{"formula": "Ga2AlBSb4", "sg": "P-42m", "xc": "PET-MAD-S 1.6 (machine-learned potential)", "formation enthalpy [eV per atom]": -0.01}
{"formula": "Nb₃O₈W", "sg": "#221", "case": "+0.8% uniaxial strain parallel to [111]", "xc": "SevenNet-l3i5 (machine-learned potential)", "remark": "without LO-TO splitting", "ω_max(Γ) [cm⁻¹]": 559}
{"formula": "Al₂MoRu₃", "sg": "#65", "xc": "HSE06", "electronic density of states near the Fermi level (within about 0.2 eV) [states/eV per atom]": 0.186}
{"formula": "CdPbSb₄Sn₂", "sg": "#82", "case": "+1.6% biaxial strain parallel to (001)", "xc": "r2SCAN", "electronic density of states near the Fermi level (within about 0.2 eV) [states/eV per atom]": 0.292, "elastic strain energy [meV per atom]": 1.721, "⟨σ∥⟩ (tension positive) [GPa]": 0.458}
{"formula": "ordered CeMnSi₀.₇₅Ge₀.₂₅", "sg": "#107", "xc": "PBEsol", "mean atomic volume [Å3/atom]": 18.1}
{"formula": "Mg₅Zn", "sg": "#155", "xc": "r2SCAN", "crystallographic density Dx [g/cm^3]": 2.489, "nearest-neighbor distance averaged over all atoms [angstrom]": 3.065, "a-axis length [angstrom]": 5.348, "c lattice constant [angstrom]": 15.10, "⟨d⟩ from the Zn site to its 12 NNs [angstrom]": 3.080}
{"formula": "MoNbSi₂Y₂", "sg": "#115", "xc": "HSE06", "calculated VBM–CBM gap [eV]": 0.00}
{"formula": "AgCs₅O₂Te", "sg": "#123", "xc": "r2SCAN", "average electron effective mass [m_e]": 0.58}
{"formula": "GaTi₃", "sg": "#139", "xc": "PBEsol", "electronic density of states near the Fermi level (within about 0.2 eV) [states/eV per atom]": 0.936, "average Fermi velocity [10⁵ m/s]": 2.503, "unscreened plasma energy averaged over polarisation directions [eV]": 3.612, "intraband plasma frequency ωp (E ∥ ab) [eV]": 4.139, "ρ0λ averaged over transport directions [10⁻¹⁶ Ω m²]": 11.54, "ab-plane ρ × λ [10⁻¹⁶ Ω m²]": 9.068}
{"formula": "wurtzite BP", "sg": "P63mc", "case": "+2.25% biaxial strain in the (11-20) plane", "xc": "r2SCAN", "lowest zone-center optical phonon frequency (negative if imaginary) [cm⁻¹]": 226.2}
{"formula": "Zr2VTa", "sg": "R-3m", "xc": "v2-sregTM", "remark": "not the ground state", "magnetic moment per atom [μB/atom]": 0.00}
{"formula": "ordered Hf₀.₅Ti₀.₅Se₂", "sg": "#10", "case": "-2% biaxial strain parallel to (100)", "xc": "HSE06+D3(BJ)", "calculated VBM–CBM gap [eV]": 0.00}